First-principles data

Task: estimate the r2SCAN+rVV10 result for a gain peak (mostly the Ge-H stretch of GeH bonded to three Si) in the infrared difference spectrum (after less before, reacting groups only, field normal to the surface, 20 cm-1 line width) of the step SiH2Cl2(g) → SiHCl2* + H* (at neighbouring atoms of two dimers in one row (bare Ge and bare Ge)) on clean Si(001)-2×1 (2.4 nm² cell) (remark: the product may have lower forms).
Answer: harmonic wavenumber 2070 cm-1